- BeCd6Te7 (space group R3): HSE06 computed lowest direct band-gap energy E_dir 1.789 eV, directionally averaged hole effective mass (harmonic mean) 0.246 m₀
- LaMnGe (space group P4/nmm), -2% uniaxial strain along [001]: BEEF-vdW V/N 21.5 A^3/atom
- W3CrO12 (space group I4mm): PBEsol (remark: doubtful) optical extinction coefficient at a wavelength of 589 nm 1.166
- CdBiI (space group P21/m): LDA V/N 33.7 A^3/atom
- thallium fluoride (space group Cmcm): PET-MAD-S 1.6 (machine-learned potential) (remark: doubtful: it includes the strain energy of another functional's geometry) ΔE relative to Pbcm 9.680 meV atom⁻¹
- LaMnTiSn2 (space group I-4m2): r2SCAN (remark: doubtful) near-Fermi-level density of states (DOS, window half-width ≈ 0.2 eV) 0.735 states/eV per atom, spin polarization P close to the Fermi level -26.00 %, Hill-averaged shear modulus G_H 31.30 GPa, Young's modulus (Voigt–Reuss–Hill average) 81.81 GPa, second-order elastic constant C11 101.4 GPa, second-order elastic constant C12 52.21 GPa
- YTlSe2 (space group R-3m), on the lattice of ScTlSe2: PET-OMat-S (machine-learned potential) incompressibility 58 GPa
- Bi2WO6 (space group Aea2), +2% biaxial strain in the (100) plane: MACE-MPA-0 (machine-learned potential) strain energy 4.038 meV atom⁻¹, half-trace of the in-plane stress tensor (compression negative) 2.097 GPa
- Rb2Na2Li2SbP (space group Pm): PBEsol V/N 31.3 A^3/atom
- ordered ScSbSe1.5Te1.5 (space group Pm), at 4 GPa: PBEsol V/N 24.9 A^3/atom
- WAs2 (space group C2/m), +2.4% biaxial strain in the (100) plane, other dimensions held: PBEsol near-Fermi-level density of states (DOS, window half-width ≈ 0.2 eV) 0.403 states/eV per atom, strain energy 20.82 meV atom⁻¹, half-trace of the in-plane stress tensor (compression negative) 7.929 GPa
- Al2B4SbPAs4 (space group Cm): HSE06 V/N 16.7 A^3/atom
- Y2Co6Al3B (space group P-6m2): PBEsol (remark: doubtful) spin polarization P close to the Fermi level -18.19 %, largest single-site spin moment (m_max) 0.204 Bohr magnetons
- Cs2RbRhO6 (space group Fm-3m), -1% biaxial strain in the (001) plane: PBEsol V/N 18.3 A^3/atom
- Sc3Ga (space group Pm-3m): TPSS (remark: doubtful: it includes the strain energy of another functional's geometry) ΔE relative to P63/mmc 14.42 meV atom⁻¹
- Pb3SnS4 (space group C2/c), -1.5% uniaxial strain along [001], other dimensions held: mBJ computed lowest direct band-gap energy E_dir 0.639 eV